First-principles data

## CsLiMoO4 (R3, #146)
r2SCAN+rVV10 results
total (electronic + ionic) dielectric constant: 5.5

## Cs2LiCeCl6 elpasolite
r2SCAN+rVV10 results
calculated smallest valence-to-conduction band separation at the same k-point: 1.03 eV

## Nb2Sb3S4Cl (P-6m2, #187)
DFT (r2SCAN) results
solar absorptance of a flat surface: 42 %
localized surface plasmon resonance quality factor −ε_1/ε_2 at 633 nm: 0.14
reflectivity at 633 nm: 53 %
visible light transmittance of a film 10 nm thick: 32 %

## K4Li3Be3(BF4)F12 (P3, #143)
r2SCAN+rVV10 results
min ω_opt(Γ): 24 cm-1
maximum zone-center phonon frequency with LO-TO splitting: 1161 cm-1

## 2H-NbS2 (P63/mmc), no spin
DFT (r2SCAN) results
theoretical density: 4.29 g cm⁻³
N(E_F): 0.936 per eV per atom
measured: NbS2 (hexagonal, P63/mmc): density 4.41 g/cm³

## MgNH (P4/nmm, #129)
DFT (r2SCAN) results
average electron effective mass: 0.32 m_e

## Nb2O3Br3 (C2, #5)
r2SCAN+rVV10 results
separation ΔE between the top valence band and the next lower band at the hole band edge: 1.60 eV
smallest splitting between the lowest and next conduction bands near the conduction band minimum: 0.22 eV
minimum energy spacing between the highest and second-highest valence bands near the band edge: 0.98 eV
lightest in-plane electron effective mass: 0.35 m_e
in-plane m*_e,max/m*_e,min: 5.7

## RuCuBe2 (Fm-3m)
r2SCAN, from the Fermi surface results
direction-averaged plasma frequency: 5.94 eV

## MoSe2O7 (P1, #1)
DFT (r2SCAN) results
ε_∞: 4.21

## K4Ta4Si3O18 (P-43m, #215)
DFT (r2SCAN) results
max. k_t²: 2.4 %
highest longitudinal piezoelectric charge constant: 5.7 pC/N
largest e_33 over all crystal orientations: 1.00 C/m2
highest e31,f of a substrate-clamped film: 0.90 C/m2
maximum longitudinal piezoelectric voltage coefficient: 35.7 mV m/N
highest thin-film figure of merit for energy harvesting (e31,f²/ε): 5.2 GPa

## CdSb2Po2Br4 (P3m1, #156)
HSE06 with spin-orbit coupling results
HSE06 Rashba coefficient α_R at the VBM: 1.97 eV Å
overall proportion of CBM spin polarization along one axis from HSE06: 50 %
offset of the smallest direct gap above the band gap from the HSE06 hybrid functional with spin-orbit interaction: 0.04 eV
overall single-axis fraction of the VBM spin texture (HSE06): 50 %
ΔE_valley (VBM, HSE06): 0.000 meV

## K4P2S6 (C2/m), temperature: 300
Boltzmann equation in PET-OMAD (on a structure that the potential relaxed and DFT didn't) results
mean LTC at 300 K (phonon Boltzmann equation, machine-learned force field): 0.70 W/(m K)
largest principal value of the lattice thermal conductivity tensor at 300 K (machine learning interatomic potential, phonon BTE): 0.80 W/(m K)
κ_L along the lowest-κ direction at 300 K (MLIP, BTE): 0.60 W/(m K)
κ_L anisotropy (max/min) at 300 K from the phonon BTE with an ML potential: 1.44
directionally averaged lattice thermal conductivity κ_L of the isotopically pure crystal at 300 K from the phonon BTE with an ML potential: 0.70 W/(m K)
mean ratio of phonon linewidth to phonon frequency at 300 K from the Boltzmann equation with MLIP force constants: 5.2 %